- gas-phase ion-pair formation e⁻ + Ge(OH)(OiPr) → Ge(OH)⁻ + OiPr⁺ (rearranged) + e⁻: PBE0-D3(BJ)//ωB97X-D3(BJ) (remark: not checked against measurements) reaction threshold energy from thermochemistry at 0 K 8.88 eV